DFT results

Calculations on a surface Ru atom (bonded to 3 H and 9 Ru, and to Zr of the adsorbate; level with the adsorbate-free surface's top heavy atom) beside intact adsorbed Zr(NMe2)4 on Ru(0001), with a full layer of H in fcc hollows (coverage 0.99 per nm²) with r2SCAN+rVV10 (remark: partly dissociated, with a bond stretched by over 18%; a bond of the surface opens) yield a smallest bonded Ru–H distance of 1.87 Å, a distance from Ru to its farthest bonded H neighbor of 1.97 Å, a d_min(Ru–Ru) of 2.64 Å, an upper end of the Ru–Ru bond-length range of 2.72 Å and a Ru–Zr(ads) bond length of 3.47 Å.